Calculated properties

| crystal | symmetry | system | functional | result |
|---|---|---|---|---|
| tetragonal O4RbTc | I41/a, no. 88 | at 3 gigapascals | DFT (r2SCAN) | calculated band gap 3.80 eV |
| rhombohedral Sb7Sn | R-3, no. 148 | - | DFT-PBE | density 6.598 g/cm³; mean distance to the nearest neighbour 2.997 Å; lattice constant a 10.61 Å; lattice constant c 7.527 Å; mean distance from the Sb site to its 4 nearest neighbours 3.074 Å |